Simulation summary

trigonal LN, Pd dopant on a Nb site (PdNb)
functional: DFT-r2SCAN
distance from the Pd atom to its nearest neighbour, O (charge -4): 2.11 Å
displacement of the Pd atom from the lattice site (charge -4): 0.11 Å
distance from the Pd atom to its nearest neighbour, O (charge -5): 2.16 Å
displacement of the Pd atom from the lattice site (charge -5): 0.08 Å

MgZnO2 (Pmc21), Pd on Zn's site, an ordered alloy
functional: DFT-r2SCAN
distance from the Pd atom to its nearest neighbour, O (charge +2): 2.03 Å
displacement of the Pd atom from the lattice site (charge +2): 0.28 Å
distance from the Pd atom to its nearest neighbour, O (charge 0): 2.15 Å
displacement of the Pd atom from the lattice site (charge 0): 0.20 Å
distance from the Pd atom to its nearest neighbour, O (charge -1): 2.10 Å
displacement of the Pd atom from the lattice site (charge -1): 0.60 Å

rhombohedral BTO, Pd interstitial (Pd_i)
functional: DFT-HSE06
distance from the Pd atom to its nearest neighbour, O (charge +4): 1.91 Å
distance from the Pd atom to its nearest neighbour, O (charge +3): 1.90 Å
distance from the Pd atom to its nearest neighbour, O (charge +2): 2.00 Å
distance from the Pd atom to its nearest neighbour, O (charge 0): 1.98 Å